Computed values

Q: What does r2SCAN give for monoclinic V2W3Al (C2/m)?
A: The ε″ (interband, 0.5 eV) is 95, the ε″ (interband, 0.75 eV) is 65, the ε″ (interband, 1 eV) is 47, the ε″ (interband, 1.25 eV) is 38, the ε″ (interband, 1.5 eV) is 35 and the ε″ (interband, 2 eV) is 27.

Task: estimate the r2SCAN result for orthorhombic ScTi2Al3 (Imma).
Answer: density of states at the Fermi level 0.58 per eV per atom